At the DFT-r2SCAN level, a Zn atom (bonded to 4 O; 3.74 Å from the defect) at an O vacancy (charge +2; the missing O was bonded to 4 Zn; nearest metals Zn at 2.1 Å, Zn at 2.4 Å, Zn at 2.5 Å, Zn at 2.5 Å and Zn at 3.0 Å) in amorphous Ga-Zn oxide (Ga:Zn = 1:5) (remark: not checked against measurements; a learned potential made the glass; without the cell's charged background, about 0.2 eV higher per unit of positive charge; with the core hole its sign may differ) shows a ΔEB(Zn 1s, initial state) with respect to the pristine-film Zn average of 0.43 eV and a Zn 1s BE shift (initial state only, same atom, defective minus pristine) of 0.55 eV.

At the DFT-r2SCAN level, a Zn atom (neighbours O at 1.98, 2.02, 2.04 and 2.25 Å; H at 1.85 Å; nearest metal In at 3.09 Å; 1.85 Å from the defect) at an O vacancy holding one H (charge -1; as H on metal; the missing O was bonded to 2 In and 1 Zn; nearest metals In at 1.7 Å, Zn at 1.8 Å, In at 2.6 Å, Zn at 2.8 Å and In at 3.0 Å) in amorphous InZnO_x (In/Zn = 1/5) (remark: not checked against measurements; a learned potential made the glass; it may ionize in a larger cell; metals trap two of the electrons, and in HSE06 such forms are almost never as stable as charge +1; without the cell's charged background, about 0.2 eV higher per unit of positive charge; with the core hole its sign may differ) shows a ΔEB(Zn 1s, initial state) with respect to the pristine-film Zn average of -0.08 eV and a Zn 1s BE shift (initial state only, same atom, defective minus pristine) of 0.05 eV.

According to DFT-r2SCAN, a Zn atom (bonded to 4 O; 2.49 Å from the defect) at interstitial H (charge +1; as a hydroxyl; nearest metals Zn at 2.5 Å, Zn at 2.5 Å, Zn at 2.5 Å, In at 2.7 Å and In at 2.8 Å) in amorphous In-Zn oxide (In:Zn = 1:1) (remark: not checked against measurements; a learned potential made the glass; includes a lasting rearrangement of the glass; without the cell's charged background, about 0.2 eV higher per unit of positive charge; with the core hole its sign may differ) has a ΔEB(Zn 1s, initial state) with respect to the pristine-film Zn average of 0.03 eV and a Zn 1s BE shift (initial state only, same atom, defective minus pristine) of 0.14 eV.

At the DFT-r2SCAN level, a Zn atom (bonded to 4 O; 3.70 Å from the defect) at an O vacancy holding one H (charge +1; as H on metal; the missing O was bonded to 1 In and 3 Zn; nearest metals Zn at 2.0 Å, Zn at 2.1 Å, In at 2.4 Å, Zn at 2.8 Å and Zn at 3.4 Å) in amorphous In-Zn oxide (In:Zn = 1:3) (remark: not checked against measurements; a learned potential made the glass; without the cell's charged background, about 0.2 eV higher per unit of positive charge; with the core hole its sign may differ) shows a ΔEB(Zn 1s, initial state) with respect to the pristine-film Zn average of 0.09 eV and a Zn 1s BE shift (initial state only, same atom, defective minus pristine) of 0.15 eV.

According to DFT-r2SCAN, a Zn atom (bonded to 4 O; 3.92 Å from the defect) at interstitial H (charge -1; as a hydroxyl; nearest metals Zn at 2.3 Å, Zn at 2.4 Å, Zn at 2.7 Å, In at 2.7 Å and In at 3.0 Å) in amorphous InZnO_x (In/Zn = 2/1) (remark: not checked against measurements; a learned potential made the glass; it may ionize in a larger cell; metals trap two of the electrons, and in HSE06 such forms are almost never as stable as charge +1; without the cell's charged background, about 0.2 eV higher per unit of positive charge; with the core hole its sign may differ) has a ΔEB(Zn 1s, initial state) with respect to the pristine-film Zn average of 0.14 eV and a Zn 1s BE shift (initial state only, same atom, defective minus pristine) of 0.06 eV.